Simulation summary

SrPbTi2O6 (P4/mmm); HSE06; calculated band gap Eg 3.27 eV; vs experimental value: Pb0.5Sr0.5TiO3 (alloy): optical gap 3.55 eV (film)
Br3Cd2I (P-6m2); PET-MAD-S 1.6 (machine-learned potential) (remark: without LO-TO splitting); maximum zone-center phonon frequency (no LO-TO splitting) 186 1/cm
AlInGa2O6 (aluminum indium gallium oxide) (R3); r2SCAN; calculated band gap Eg 3.35 eV
WMoN2 (Pmm2), +2% uniaxial strain along [100], other dimensions held; LDA (remark: doubtful: the average over energy may be far from the value at the Fermi level itself, and can even change the other way); mean density of states in a window of roughly ±0.2 eV centred on EF 0.535 states/eV per atom
K2PtSi2 (P-3m1); r2SCAN; calculated density 2.937 g/cm3; average nearest-neighbor distance 2.646 angstrom; unit-cell parameter a 5.706 angstrom; unit-cell edge length c 6.608 angstrom; avg. NN distance at the K site (6 neighbors) 3.495 angstrom
Fe2NiPdB4 (iron nickel palladium boride) (Pm); MACE-MPA-0 (machine-learned potential); polycrystalline shear modulus in the Voigt-Reuss-Hill approximation 94.18 GPa; Hill-averaged Young's modulus 248.9 GPa
Ta4WTiC6 (C2/m), -1.2% biaxial strain in the (100) plane; PBE; mean density of states in a window of roughly ±0.4 eV centred on EF 0.330 states/eV per atom; elastic strain energy 6.085 meV/atom; mean in-plane normal stress in the tension-positive convention -7.489 GPa
B4Cd3Co3O12 (R3); PBE+U; magnetic moment per atom 0.14 Bohr magnetons per atom
GaAl7P8 (gallium aluminum phosphide) (Pm), -2% axial strain in the [010] direction; PBEsol; low-frequency dielectric constant 10.8
HfZrS2Se2 (P-3m1), +1% uniaxial strain along [1-100]; MACE-MPA-0+D3(BJ) (machine-learned potential); elastic strain energy 0.865 meV/atom; uniaxial stress (tension positive) 1.171 GPa
WMoTe4 (tungsten molybdenum telluride) (P-6m2), -3% (0001) biaxial strain; rev-vdW-DF2; ε⊥ (normal to the (0001) plane) 1.566 %
Cr2AuPb2 (I41/amd); PBE; magnetic moment per atom 0.00 Bohr magnetons per atom